DFT results

- GeSi<sub>15</sub> (space group R3), neutral Si vacancy (site 6 of 7), simulation box of 32 atoms: LAK N(E) within ~0.4 eV of E<sub>F</sub> 0.161 states/eV per atom